First-principles data

| formula | symmetry | case | method | remark | result |
|---|---|---|---|---|---|
| quartz (silica) | P3221 | Mg-on-Si substitution adjacent to a Sn-on-Si substitution, total magnetization (μB): 1 for q = +1, 0 for q = 0 | DD-r2SCAN | it has rearranged away from the named sites; the same atoms are lower as another defect; from an extrapolated curve; such barriers missed their lab check, and real ones can be far lower | classical capture barrier from the configuration-coordinate curves (hole capture at charge 0) 0.30 eV |
| vacant O site in amorphous InGaZnO4 (270 K/ps quench) | - | simulation cell of 168 atoms, sample ID 3 | DD-PBE0 + transition-state theory with r2SCAN prefactors | a learned potential made the glass; not checked against measurements; corrected for the glass's own relaxation | activation energy of the defect's diffusivity (charge +2, 100 to 400 °C) 1.30 eV; log10 of the diffusivity's Arrhenius prefactor in cm²/s (charge +2, 100 to 400 °C) -1.9 |